Relaxed structures from a DFT study of interstitial Ti in InAl3As4 (P-43m)

They can include metastable forms and reference structures, such as a clean host or a free molecule. Learned potentials proposed many of the starting structures, and made any amorphous part.

A periodic cell (Al18As24In6Ti, charge +4), relaxed in r2SCAN with forces of up to 0.11 eV/Å left:
49
Lattice="-5.7807 -5.7807 5.7807 -5.7807 5.7807 5.7807 -5.7807 0 -11.5614" pbc="T T T"
As -7.367 1.466 -7.283
Al -8.698 -2.901 -5.965
In -5.683 0.107 -5.91
Al -8.721 2.884 -5.8
As -10.093 -4.313 -4.306
As -7.277 -1.502 -4.31
As -10.105 1.505 -4.322
Al -11.759 -2.901 -2.915
Ti -8.682 -2.9 -2.903
Al -2.881 -0.017 -2.88
Al -8.687 0.158 -2.902
Al -11.581 2.883 -2.934
Al -5.793 2.885 -2.87
As -13.066 1.47 -1.572
As -7.278 -4.312 -1.495
As -10.093 -1.507 -1.496
As -4.254 -1.495 -1.479
As -7.266 1.503 -1.482
As -10.089 4.204 -1.495
In -5.772 -0.014 0.004
Al -8.647 2.885 -0.004
In -11.68 0.104 0.096
Al -8.674 -2.9 0.161
As -10.089 -4.309 1.549
As -13.061 -1.572 1.469
As -7.264 -1.491 1.519
As -1.533 -1.515 1.518
As -10.004 1.468 1.48
As -4.3 1.502 1.489
As -7.315 4.268 1.509
Al -2.942 -0.014 2.845
Al -5.798 -2.918 2.878
Al -14.467 -0.174 2.877
Al -8.647 -0.014 2.912
Al -11.394 2.881 2.889
Al -5.797 2.863 2.877
As -10.051 -1.52 4.236
As -4.325 -1.495 4.235
As -4.272 4.261 4.243
As -7.311 -4.256 4.261
As -7.291 1.502 4.268
In -5.931 5.639 5.632
In -5.813 -0.012 5.747
Al -8.709 -2.917 5.772
Al -8.66 2.864 5.769
In -11.433 -0.141 5.898
As -7.333 -1.491 7.233
As -10.061 1.525 7.279
Al -8.709 -0.018 8.635

A periodic cell (Al18As24In6Ti, charge +2, atomic moments summing to 1.4 μB), relaxed in r2SCAN:
49
Lattice="-5.7807 -5.7807 5.7807 -5.7807 5.7807 5.7807 -5.7807 0 -11.5614" pbc="T T T"
As -7.266 1.471 -7.304
Al -8.645 -2.771 -5.812
In -5.77 0.001 -5.765
Al -8.676 2.782 -5.805
As -10.067 -4.292 -4.284
As -7.263 -1.495 -4.262
As -10.055 1.465 -4.279
Al -11.609 -2.851 -2.864
Al -8.641 0.007 -2.889
Al -2.91 -0.007 -2.892
Al -5.711 2.849 -2.859
Al -11.493 2.926 -2.949
As -7.255 -4.257 -1.477
As -10.015 -1.536 -1.533
As -4.28 -1.504 -1.505
As -13.021 1.547 -1.543
As -7.276 1.519 -1.511
As -10.065 4.261 -1.475
Al -8.645 -2.887 0.018
Ti -14.443 -0.001 -0.004
In -11.403 0.026 -0.034
In -5.78 -0.003 -0.008
In -0.181 -0.043 -0.037
Al -8.647 2.889 0.004
As -10.04 -4.277 1.487
As -13.056 -1.501 1.527
As -7.277 -1.493 1.506
As -1.548 -1.535 1.537
As -10.021 1.522 1.526
As -4.281 1.506 1.495
As -7.298 4.299 1.498
Al -5.847 2.847 2.823
Al -5.791 -2.892 2.885
Al -8.647 -0.002 2.895
Al -2.921 0.008 2.889
Al -11.55 2.889 2.894
Al -14.435 -0.001 3.03
As -7.328 -4.248 4.255
As -10.048 -1.488 4.271
As -4.303 -1.49 4.262
As -7.291 1.519 4.288
As -4.319 4.238 4.26
Al -8.696 -2.882 5.78
In -11.553 -0.014 5.785
In -5.801 0.002 5.767
Al -8.699 2.883 5.775
As -7.295 -1.504 7.274
As -10.076 1.508 7.285
Al -8.679 0.009 8.609

A periodic cell (Al18As24In6Ti, atomic moments summing to 2.2 μB), relaxed in r2SCAN:
49
Lattice="-5.7807 -5.7807 5.7807 -5.7807 5.7807 5.7807 -5.7807 0 -11.5614" pbc="T T T"
As -7.307 1.511 -7.267
Al -8.668 -2.885 -5.785
In -11.548 -0.002 -5.782
In -5.79 0 -5.79
Al -8.675 2.926 -5.785
As -7.28 -1.507 -4.285
As -10.039 1.508 -4.299
As -10.11 -4.25 -4.237
Al -11.609 -2.871 -2.853
Al -5.782 -2.888 -2.9
Al -8.655 0.009 -2.912
Al -2.897 -0.002 -2.902
Al -11.513 2.912 -2.933
Al -5.724 2.854 -2.858
As -13 1.533 -1.552
As -7.268 -4.266 -1.499
As -10.02 -1.524 -1.534
As -4.273 -1.505 -1.516
As -7.28 1.502 -1.505
As -10.057 4.273 -1.5
Al -8.651 -2.888 -0.001
Ti -14.45 -0.016 -0.011
In -11.442 -0.013 -0.004
In -5.777 -0.012 -0.007
In -0.113 -0.021 -0.007
Al -8.665 2.895 -0.011
As -10.047 -4.281 1.481
As -7.283 -1.499 1.509
As -1.538 -1.522 1.529
As -10.026 1.522 1.518
As -4.28 1.5 1.5
As -7.297 4.285 1.49
As -12.995 -1.521 1.574
Al -5.781 -2.889 2.895
Al -14.446 0.001 2.942
Al -8.664 -0.004 2.898
Al -2.906 0.009 2.906
Al -5.839 2.849 2.853
As -4.35 4.259 4.189
As -7.314 -4.261 4.261
As -10.041 -1.5 4.289
As -4.278 -1.511 4.276
As -7.296 1.496 4.296
Al -8.674 -2.887 5.789
In -11.558 -0.005 5.779
Al -8.689 2.89 5.779
As -7.281 -1.505 7.276
As -10.071 1.516 7.279
Al -8.673 0.002 8.619

A periodic cell (Al18As24In6Ti, charge -2), relaxed in r2SCAN with forces of up to 0.13 eV/Å left:
49
Lattice="-5.7807 -5.7807 5.7807 -5.7807 5.7807 5.7807 -5.7807 0 -11.5614" pbc="T T T"
Al -8.664 -0.003 -8.67
As -7.305 1.518 -7.283
Al -8.713 -2.859 -5.857
In -5.781 0.011 -5.782
Al -8.653 2.922 -5.768
In -11.568 0.007 -5.744
As -7.278 -1.503 -4.287
As -10.043 1.516 -4.279
As -13.066 4.274 -4.274
As -10.057 -4.281 -4.237
Al -11.571 -2.919 -2.897
Al -8.627 0.012 -2.931
Al -2.885 -0.001 -2.902
Al -11.574 2.863 -2.895
Al -5.714 -2.855 -2.849
As -9.985 -1.56 -1.583
As -13.138 1.54 -1.573
As -7.307 -4.281 -1.501
As -15.832 -1.507 -1.507
As -4.261 -1.477 -1.472
As -7.283 1.524 -1.514
As -10.084 4.226 -1.468
In -11.419 -0.055 -0.162
Al -8.67 -2.922 -0.002
In -17.315 0.002 0.02
In -5.813 0.009 0.006
Al -8.666 2.863 0.027
Ti -12.994 1.418 1.418
As -10.055 -4.266 1.52
As -13.082 -1.475 1.521
As -7.304 -1.511 1.508
As -4.282 1.494 1.51
As -7.279 4.261 1.518
As -10.012 1.537 1.573
Al -11.569 -2.859 2.873
Al -5.801 -2.908 2.869
Al -8.669 0.001 2.91
Al -5.779 2.878 2.91
Al -14.532 -0.043 2.974
As -7.279 -4.293 4.276
As -10.05 -1.516 4.285
As -4.319 -1.485 4.257
As -7.285 1.499 4.304
Al -8.669 -2.911 5.778
In -11.586 -0.011 5.762
Al -8.668 2.882 5.799
As -7.298 -1.52 7.287
As -10.081 1.494 7.267
Al -8.688 -0.002 8.653

A periodic cell (Al18As24In6Ti, charge -2, atomic moments summing to 1.5 μB), relaxed in r2SCAN:
49
Lattice="-5.7807 -5.7807 5.7807 -5.7807 5.7807 5.7807 -5.7807 0 -11.5614" pbc="T T T"
Al -8.677 0.014 -8.658
As -7.308 1.517 -7.259
Al -8.668 -2.841 -5.785
In -11.549 -0.005 -5.778
In -5.789 -0.006 -5.792
Al -8.673 2.958 -5.788
As -13.061 -1.5 -4.278
As -7.274 -1.495 -4.269
As -10.036 1.52 -4.307
As -10.088 -4.196 -4.24
Al -11.605 -2.875 -2.857
Al -8.664 0.017 -2.91
Al -2.877 -0.002 -2.899
Al -11.519 2.908 -2.928
As -7.266 -4.267 -1.509
As -10.021 -1.522 -1.529
As -4.266 -1.505 -1.52
As -7.274 1.499 -1.509
As -13.027 1.581 -1.543
As -10.058 4.279 -1.509
Al -8.65 -2.891 -0.007
In -11.515 -0.064 -0.014
Ti -14.451 -0.024 -0.004
In -5.776 -0.017 -0.008
Al -8.677 2.884 -0.024
As -10.032 -4.293 1.48
As -7.289 -1.498 1.511
As -1.534 -1.519 1.521
As -10.051 1.495 1.486
As -4.286 1.498 1.503
As -7.305 4.276 1.478
As -13.025 -1.538 1.637
Al -11.495 -2.924 2.908
Al -5.79 -2.894 2.903
Al -14.464 0.015 2.924
Al -8.682 -0.002 2.892
Al -11.552 2.884 2.872
Al -5.85 2.854 2.866
As -4.32 4.243 4.135
As -7.291 -4.284 4.289
As -10.034 -1.507 4.295
As -4.284 -1.497 4.262
As -7.31 1.487 4.296
Al -8.663 -2.895 5.8
In -11.556 -0.005 5.778
Al -8.689 2.889 5.786
In -5.824 5.724 5.783
As -10.073 1.514 7.29
Al -8.657 0.01 8.638

A periodic cell (Al18As24In6Ti, charge -2, atomic moments summing to 2.3 μB), relaxed in r2SCAN:
49
Lattice="-5.7807 -5.7807 5.7807 -5.7807 5.7807 5.7807 -5.7807 0 -11.5614" pbc="T T T"
As -10.055 -1.504 -7.283
As -7.304 1.499 -7.268
Al -8.673 -2.913 -5.784
In -11.561 -0.003 -5.775
In -5.778 -0.009 -5.796
Al -8.678 2.887 -5.784
As -7.283 -1.503 -4.285
As -10.042 1.497 -4.29
As -10.105 -4.172 -4.191
Al -11.634 -2.857 -2.853
Al -14.472 0.04 -2.863
Al -8.663 0.003 -2.896
Al -2.874 -0.014 -2.897
Al -11.492 2.924 -2.93
As -13.017 1.61 -1.592
As -7.263 -4.266 -1.517
As -10.051 -1.501 -1.509
As -4.259 -1.512 -1.516
As -7.266 1.493 -1.506
As -10.022 4.311 -1.529
Al -8.664 -2.887 -0.02
Ti -14.449 -0.045 -0.008
In -11.551 -0.004 0.001
In -5.778 -0.036 -0.007
Al -8.675 2.899 -0.037
As -10.025 -4.3 1.485
As -7.297 -1.506 1.51
As -1.502 -1.498 1.502
As -10.043 1.51 1.488
As -4.29 1.491 1.498
As -7.297 4.272 1.479
As -13.024 -1.606 1.6
Al -11.495 -2.921 2.902
Al -5.781 -2.883 2.908
Al -14.429 0.037 2.859
Al -8.687 -0.012 2.887
Al -2.894 0.005 2.892
Al -11.557 2.898 2.866
Al -5.842 2.854 2.871
As -4.323 4.178 4.178
As -7.299 -4.268 4.282
As -10.039 -1.511 4.296
As -7.316 1.483 4.289
In -5.791 -5.768 5.773
Al -8.662 -2.884 5.812
In -11.558 -0.009 5.775
Al -8.672 2.893 5.798
As -7.315 -1.467 7.302
As -10.075 1.516 7.291

A periodic cell (Al18As24In6Ti, charge -1, atomic moments summing to 1.2 μB), relaxed in r2SCAN with forces of up to 0.11 eV/Å left:
49
Lattice="-5.7807 -5.7807 5.7807 -5.7807 5.7807 5.7807 -5.7807 0 -11.5614" pbc="T T T"
As -7.289 -1.504 -10.051
As -7.284 1.511 -7.285
Al -8.739 -2.804 -5.854
In -5.786 0.003 -5.77
Al -8.679 2.895 -5.787
In -11.538 5.757 -5.781
As -10.051 -4.276 -4.279
As -7.293 -1.5 -4.268
As -10.074 1.515 -4.275
Al -11.574 -2.901 -2.923
Al -14.453 0.002 -2.882
Al -8.655 0.023 -2.913
Al -2.868 0.019 -2.899
Al -11.588 2.882 -2.882
Al -5.703 -2.804 -2.827
As -9.977 -1.58 -1.587
As -7.266 -4.281 -1.51
As -4.236 -1.451 -1.462
As -13.106 1.525 -1.499
As -7.292 1.52 -1.498
As -10.092 4.241 -1.467
In -11.456 -0.172 -0.118
Al -8.637 -2.907 0.003
In -5.805 0.018 0.011
Al -8.673 2.888 0.024
Ti -13.002 1.421 1.437
As -10.046 -4.271 1.504
As -13.098 -1.544 1.535
As -7.292 -1.504 1.511
As -10.066 1.527 1.527
As -4.282 1.51 1.505
As -7.284 4.274 1.511
Al -11.551 -2.886 2.893
Al -5.792 -2.91 2.875
Al -14.508 -0.096 2.949
Al -8.69 0.005 2.883
Al -2.879 0.02 2.877
Al -5.791 2.877 2.897
As -4.319 -1.454 4.234
As -7.267 -4.284 4.288
As -10.04 -1.519 4.272
As -7.305 1.505 4.281
As -4.273 4.262 4.261
Al -8.667 -2.906 5.778
In -11.552 -0.025 5.767
In -5.803 0.017 5.794
Al -8.666 2.877 5.801
As -7.298 -1.505 7.283
As -10.066 1.495 7.283

A periodic cell (Al18As24In6Ti, charge -1, atomic moments summing to 1.8 μB), relaxed in r2SCAN with forces of up to 0.20 eV/Å left:
49
Lattice="-5.7807 -5.7807 5.7807 -5.7807 5.7807 5.7807 -5.7807 0 -11.5614" pbc="T T T"
As -7.306 -1.522 -10.027
As -10.054 -1.511 -7.283
As -7.313 1.503 -7.263
Al -8.673 -2.905 -5.781
In -11.546 0.004 -5.78
In -5.789 -0.003 -5.787
Al -8.674 2.908 -5.784
As -13.06 -1.5 -4.28
As -7.284 -1.514 -4.285
As -10.032 1.506 -4.295
As -10.099 -4.245 -4.225
Al -11.615 -2.893 -2.857
Al -5.773 -2.88 -2.909
Al -8.651 0.01 -2.909
Al -2.89 -0.009 -2.902
Al -11.515 2.888 -2.925
As -13.024 1.534 -1.553
As -7.258 -4.254 -1.507
As -10.029 -1.525 -1.545
As -4.266 -1.502 -1.514
As -7.274 1.505 -1.513
As -10.058 4.277 -1.512
Al -8.66 -2.883 -0.013
Ti -14.45 -0.039 -0.006
In -11.477 -0.02 -0.007
In -5.779 -0.018 -0.001
In -0.079 -0.011 -0.004
Al -8.668 2.9 -0.026
As -10.038 -4.285 1.48
As -7.296 -1.502 1.51
As -10.031 1.521 1.502
As -4.281 1.507 1.505
As -7.297 4.279 1.488
As -13.023 -1.53 1.59
Al -11.507 -2.918 2.904
Al -5.786 -2.878 2.905
Al -14.441 0.02 2.938
Al -8.672 -0.004 2.892
Al -2.907 0.009 2.901
Al -5.833 2.861 2.871
As -4.316 4.255 4.181
As -7.312 -4.261 4.267
As -10.041 -1.5 4.285
As -7.302 1.496 4.294
Al -8.67 -2.88 5.797
In -11.556 -0.006 5.78
Al -8.678 2.9 5.788
As -10.078 1.532 7.283
Al -8.678 0.02 8.616

A periodic cell (Al18As24In6Ti, charge -1, atomic moments summing to 2.6 μB), relaxed in r2SCAN:
49
Lattice="-5.7807 -5.7807 5.7807 -5.7807 5.7807 5.7807 -5.7807 0 -11.5614" pbc="T T T"
Al -8.677 -0.001 -8.66
As -7.304 1.506 -7.272
Al -8.669 -2.898 -5.783
In -11.554 -0.007 -5.772
In -5.782 -0.007 -5.799
Al -8.672 2.911 -5.783
As -7.278 -1.504 -4.286
As -10.039 1.507 -4.293
As -10.112 -4.182 -4.206
Al -11.63 -2.845 -2.854
Al -14.463 0.023 -2.872
Al -8.664 0 -2.908
Al -2.877 -0.007 -2.896
Al -11.494 2.936 -2.929
Al -5.714 2.852 -2.868
As -13.009 1.598 -1.583
As -7.271 -4.271 -1.514
As -10.041 -1.507 -1.513
As -4.267 -1.51 -1.516
As -7.274 1.493 -1.509
As -10.026 4.305 -1.52
Al -8.659 -2.893 -0.011
Ti -14.45 -0.033 -0.007
In -11.527 -0.01 -0.007
In -5.777 -0.017 -0.007
In -0.032 -0.008 -0.001
Al -8.673 2.891 -0.028
As -10.031 -4.298 1.485
As -7.289 -1.504 1.507
As -1.516 -1.506 1.508
As -10.043 1.509 1.494
As -4.287 1.494 1.505
As -7.298 4.275 1.476
As -13.004 -1.585 1.596
Al -5.783 -2.89 2.902
Al -14.44 0.026 2.866
Al -8.681 -0.006 2.89
Al -11.56 2.889 2.873
Al -5.848 2.851 2.863
As -4.337 4.194 4.179
As -7.297 -4.272 4.281
As -10.038 -1.51 4.296
As -4.278 -1.508 4.278
As -7.309 1.483 4.293
Al -8.666 -2.891 5.804
In -11.557 0.002 5.775
Al -8.681 2.887 5.789
As -7.312 -1.473 7.293
As -10.07 1.511 7.291

A periodic cell (Al18As24In6Ti, charge +1, atomic moments summing to 1.9 μB), relaxed in r2SCAN with forces of up to 0.14 eV/Å left:
49
Lattice="-5.7807 -5.7807 5.7807 -5.7807 5.7807 5.7807 -5.7807 0 -11.5614" pbc="T T T"
As -10.057 -1.519 -7.282
As -7.273 1.469 -7.306
Al -8.661 -2.882 -5.787
In -5.777 -0.019 -5.785
Al -8.663 2.766 -5.781
As -7.284 -1.514 -4.282
As -10.059 1.465 -4.269
As -10.143 -4.247 -4.209
Al -5.775 -2.883 -2.896
Al -11.624 -2.828 -2.852
Al -8.649 -0.008 -2.891
Al -2.902 -0.007 -2.902
Al -5.727 2.854 -2.866
Al -11.479 2.952 -2.94
As -12.989 1.572 -1.599
As -7.263 -4.253 -1.496
As -10.028 -1.524 -1.511
As -4.271 -1.504 -1.511
As -7.277 1.504 -1.513
As -10.023 4.285 -1.491
Al -8.657 -2.897 0.014
Ti -14.449 0.015 -0.003
In -5.776 -0.008 -0.008
In -0.154 0.04 0.03
In -11.44 0.052 -0.047
Al -8.647 2.888 -0.003
As -10.052 -4.291 1.487
As -13.05 -1.551 1.52
As -7.285 -1.495 1.502
As -10.026 1.523 1.52
As -4.28 1.5 1.508
As -7.285 4.287 1.498
Al -5.787 -2.879 2.888
Al -8.658 -0.003 2.894
Al -2.91 -0.013 2.889
Al -5.826 2.857 2.859
Al -14.432 0.031 2.952
As -7.323 -4.249 4.25
As -10.049 -1.495 4.275
As -7.287 1.495 4.288
As -4.295 4.235 4.274
Al -8.694 -2.888 5.785
In -11.559 -0.008 5.774
In -5.784 -0.018 5.774
Al -8.687 2.879 5.766
As -7.312 -1.494 7.273
As -10.082 1.522 7.275
As -7.316 4.246 7.293
Al -8.677 0.041 8.614

A periodic cell (Al18As24In6Ti, charge +3, atomic moments summing to 0.8 μB), relaxed in r2SCAN with forces of up to 0.22 eV/Å left:
49
Lattice="-5.7807 -5.7807 5.7807 -5.7807 5.7807 5.7807 -5.7807 0 -11.5614" pbc="T T T"
As -7.353 1.463 -7.274
Al -8.678 -2.846 -5.929
In -5.681 0.074 -5.887
Al -8.716 2.877 -5.795
As -10.108 -4.338 -4.321
As -7.224 -1.467 -4.35
As -10.116 1.507 -4.322
Al -11.763 -2.905 -2.911
Ti -8.725 -2.896 -2.898
Al -2.881 -0.022 -2.885
Al -8.669 0.146 -2.95
Al -11.594 2.876 -2.921
Al -5.795 2.877 -2.877
As -10.101 -1.48 -1.484
As -4.262 -1.508 -1.496
As -13.088 1.479 -1.546
As -7.277 1.497 -1.493
As -10.082 4.196 -1.498
In -5.774 -0.019 -0.012
Al -8.647 2.875 0.004
Al -8.657 -2.938 0.146
In -11.669 0.11 0.105
As -10.083 -4.307 1.544
As -13.071 -1.555 1.477
As -7.276 -1.491 1.506
As -1.528 -1.509 1.512
As -10.017 1.488 1.503
As -4.303 1.497 1.485
As -7.295 4.277 1.494
Al -5.804 -2.91 2.873
Al -14.456 -0.16 2.92
Al -8.656 -0.013 2.905
Al -2.939 -0.011 2.852
Al -11.455 2.903 2.874
Al -5.805 2.859 2.872
As -10.043 -1.536 4.235
As -4.324 -1.499 4.237
As -4.27 4.24 4.235
As -7.302 -4.27 4.265
As -13.012 1.44 4.318
As -7.301 1.501 4.274
In -5.896 5.642 5.638
In -5.816 -0.017 5.748
Al -8.704 -2.922 5.767
In -11.434 -0.108 5.85
Al -8.672 2.874 5.772
As -7.339 -1.493 7.243
As -10.062 1.521 7.284
Al -8.714 -0.012 8.644

A periodic cell (Al18As24In6Ti, charge +4), relaxed in r2SCAN:
49
Lattice="-5.7807 -5.7807 5.7807 -5.7807 5.7807 5.7807 -5.7807 0 -11.5614" pbc="T T T"
As -7.341 -1.545 -9.996
As -7.254 1.467 -7.294
Al -8.657 -2.705 -5.772
Al -8.659 2.739 -5.77
In -5.752 0.021 -5.744
As -10.019 -4.31 -4.299
As -7.241 -1.479 -4.245
As -10.066 1.467 -4.247
Al -5.76 -2.881 -2.867
Al -8.618 0.024 -2.881
Al -2.916 0.002 -2.882
Al -11.473 2.964 -2.938
Al -11.625 -2.823 -2.832
Al -5.676 2.842 -2.809
As -7.241 -4.252 -1.469
As -15.797 -1.465 -1.46
As -9.978 -1.549 -1.549
As -4.278 -1.485 -1.495
As -13.076 1.477 -1.466
As -7.271 1.54 -1.503
As -10.057 4.261 -1.447
Al -8.62 -2.884 0.035
Ti -14.436 0.018 0.002
In -11.305 -0.007 0.006
In -5.767 0.019 0.005
In -0.23 -0.005 0.009
Al -8.619 2.9 0.028
As -10.036 -4.248 1.496
As -13.084 -1.463 1.478
As -7.258 -1.48 1.511
As -4.267 1.541 1.519
As -7.28 4.321 1.522
As -10.001 1.544 1.551
Al -5.86 2.844 2.826
Al -5.781 -2.879 2.884
Al -8.621 0.005 2.901
Al -2.921 0.026 2.898
Al -14.431 0.007 3.074
As -7.318 -4.238 4.246
As -10.032 -1.466 4.274
As -4.293 -1.483 4.26
As -7.279 1.535 4.304
Al -8.696 -2.881 5.771
In -11.544 -0.018 5.787
In -5.781 0.02 5.756
Al -8.697 2.897 5.765
As -7.258 -1.516 7.243
As -10.077 1.53 7.271
Al -8.665 0.009 8.504

A periodic cell (Al18As24In6Ti, charge +3, atomic moments summing to 0.8 μB), relaxed in r2SCAN:
49
Lattice="-5.7807 -5.7807 5.7807 -5.7807 5.7807 5.7807 -5.7807 0 -11.5614" pbc="T T T"
As -7.272 1.462 -7.312
Al -8.666 -2.756 -5.779
In -5.767 0.001 -5.768
Al -8.659 2.759 -5.787
As -10.07 -4.293 -4.266
As -7.261 -1.491 -4.26
As -10.064 1.468 -4.27
Al -5.776 -2.889 -2.879
Al -11.633 -2.833 -2.86
Al -8.633 0.013 -2.892
Al -2.919 -0.002 -2.896
Al -11.487 2.947 -2.944
Al -5.707 2.845 -2.832
As -9.996 -1.554 -1.555
As -7.262 -4.272 -1.491
As -4.282 -1.495 -1.51
As -13.051 1.513 -1.497
As -7.282 1.523 -1.507
As -10.053 4.253 -1.465
Al -8.638 -2.898 0.017
Ti -14.444 0.006 -0.005
In -11.337 -0.009 -0.017
In -5.777 0.003 -0.008
In -0.213 -0.014 -0.002
Al -8.634 2.889 0.018
As -10.054 -4.265 1.485
As -1.562 -1.551 1.542
As -13.058 -1.503 1.482
As -7.276 -1.492 1.497
As -10.018 1.53 1.538
As -4.281 1.518 1.508
As -7.286 4.304 1.513
Al -5.86 2.835 2.837
Al -5.792 -2.887 2.872
Al -8.645 -0.011 2.891
Al -2.929 0.003 2.889
Al -14.461 0.01 3.016
As -7.324 -4.248 4.243
As -10.048 -1.483 4.272
As -4.3 -1.504 4.259
As -7.297 1.507 4.291
Al -8.703 -2.891 5.771
In -11.556 -0.016 5.78
In -5.788 0.003 5.754
Al -8.703 2.885 5.755
As -7.285 -1.512 7.241
As -10.078 1.519 7.268
Al -8.674 0.006 8.541
As -10.06 -1.493 10.055

A periodic cell (Al18As24In6Ti, charge +3, atomic moments summing to 0.8 μB), relaxed in r2SCAN with forces of up to 0.12 eV/Å left:
49
Lattice="-5.7807 -5.7807 5.7807 -5.7807 5.7807 5.7807 -5.7807 0 -11.5614" pbc="T T T"
As -7.281 -1.485 -10.012
Al -8.668 0.006 -8.62
As -10.076 -1.49 -7.156
As -7.341 1.464 -7.163
Al -8.568 -3.023 -5.827
In -5.735 0.009 -5.739
Al -8.668 2.922 -5.713
Ti -10.119 -1.405 -4.27
As -10.055 -4.255 -4.244
As -12.958 -1.479 -4.248
As -7.332 -1.473 -4.228
As -10.052 1.44 -4.235
Al -14.449 0.014 -2.86
Al -2.899 0.033 -2.859
Al -11.546 2.92 -2.867
Al -5.792 -2.896 -2.826
Al -11.636 -3.028 -2.736
Al -8.493 0.173 -2.697
As -7.268 -4.265 -1.454
As -15.813 -1.484 -1.452
As -10.015 -1.477 -1.513
As -4.306 -1.455 -1.49
As -12.993 1.468 -1.532
As -10.046 4.291 -1.487
As -7.182 1.635 -1.36
In -11.558 0.002 0.048
In -0.033 0.013 0
Al -8.614 -2.899 0.052
In -5.733 0.022 0.083
Al -8.681 2.957 0.073
As -10.057 -4.236 1.538
As -10.081 1.54 1.517
As -7.282 4.345 1.538
As -13.056 -1.492 1.559
As -7.271 -1.465 1.551
As -4.235 1.544 1.578
Al -5.804 -2.897 2.944
Al -11.502 -2.824 2.939
Al -8.703 0.022 2.893
Al -5.751 2.975 2.886
Al -14.411 0.028 2.959
As -7.396 1.672 4.193
As -7.296 -4.265 4.309
As -10.011 -1.456 4.349
In -5.965 0.216 5.617
Al -8.638 -2.893 5.812
In -11.537 0.034 5.828
Al -8.725 2.968 5.832
As -10.041 1.54 7.341

A periodic cell (Al18As24In6Ti, charge +2, atomic moments summing to 1.5 μB), relaxed in r2SCAN with forces of up to 0.12 eV/Å left:
49
Lattice="-5.7807 -5.7807 5.7807 -5.7807 5.7807 5.7807 -5.7807 0 -11.5614" pbc="T T T"
As -7.27 1.426 -7.335
As -10.127 4.253 -7.191
In -5.825 -0.043 -5.761
Al -8.6 2.731 -5.832
Al -8.718 -2.905 -5.747
As -10.109 -4.351 -4.273
As -7.327 -1.533 -4.254
As -10.104 1.465 -4.271
As -13.015 4.257 -4.282
Ti -10.178 4.326 -4.333
Al -11.596 -2.905 -2.893
Al -5.789 -2.885 -2.871
Al -8.687 -0.02 -2.854
Al -2.97 -0.039 -2.92
Al -5.83 2.842 -2.858
Al -11.653 2.72 -2.748
As -10.098 -1.531 -1.508
As -4.285 -1.518 -1.468
As -7.316 1.472 -1.484
As -10.078 4.24 -1.499
As -7.272 -4.229 -1.431
As -13.166 1.422 -1.423
Al -8.725 -2.885 0.029
In -11.566 -0.03 0.019
In -5.804 -0.015 0.011
Al -8.669 2.843 0.026
As -10.123 -4.293 1.492
As -13.114 -1.534 1.515
As -7.33 -1.49 1.499
As -10.099 1.497 1.515
As -4.307 1.487 1.527
As -7.309 4.26 1.526
Al -5.804 -2.858 2.854
Al -8.725 -0.021 2.892
Al -2.924 -0.042 2.883
Al -5.836 2.84 2.926
Al -14.372 0.061 3.011
As -7.451 -4.162 4.161
As -10.131 -1.502 4.27
As -4.302 -1.531 4.291
As -7.341 1.464 4.28
In -6.006 -5.585 5.603
Al -8.769 -2.861 5.803
In -11.584 -0.016 5.816
In -5.851 -0.035 5.76
Al -8.679 2.845 5.79
As -7.332 -1.529 7.301
As -10.075 1.49 7.318
Al -8.727 -0.044 8.697

A periodic cell (Al18As24In6Ti, charge +1, atomic moments summing to 2.1 μB), relaxed in r2SCAN:
49
Lattice="-5.7807 -5.7807 5.7807 -5.7807 5.7807 5.7807 -5.7807 0 -11.5614" pbc="T T T"
Al -8.68 -0.016 -8.649
As -7.308 1.501 -7.278
Al -8.739 -2.922 -5.802
In -5.824 -0.035 -5.8
Al -8.702 2.906 -5.808
As -10.108 -4.298 -4.301
As -7.352 -1.527 -4.298
As -10.151 1.552 -4.347
As -4.364 1.446 -4.242
Al -8.813 0.07 -3.003
Al -11.598 -2.921 -2.924
Al -2.928 -0.021 -2.89
Al -11.629 2.901 -2.904
Al -5.831 2.883 -2.888
As -7.333 -4.292 -1.521
As -10.104 -1.528 -1.533
Ti -7.27 -1.452 -1.457
As -4.341 -1.528 -1.523
As -13.108 1.499 -1.519
As -7.328 1.466 -1.521
As -10.095 4.26 -1.527
In -11.62 -0.027 -0.03
In -0.051 -0.008 -0.018
Al -8.7 2.883 -0.031
Al -8.803 -2.992 0.064
In -5.66 0.14 0.134
As -10.057 1.448 1.432
As -13.105 -1.515 1.5
As -7.315 -1.521 1.462
As -1.564 -1.502 1.481
As -7.33 4.274 1.481
As -4.223 1.598 1.584
Al -11.534 2.788 2.78
Al -5.81 -2.912 2.862
Al -14.51 -0.007 2.86
Al -8.701 -0.022 2.866
Al -5.837 2.926 2.906
As -7.34 1.504 4.247
As -7.327 -4.28 4.257
As -10.093 -1.513 4.256
As -4.321 -1.513 4.254
As -4.31 4.294 4.266
In -5.837 -0.009 5.735
Al -8.672 -2.859 5.753
In -11.587 -0.003 5.772
Al -8.727 2.872 5.771
As -7.303 -1.494 7.277
As -10.09 1.49 7.272
Al -8.705 -0.002 8.654
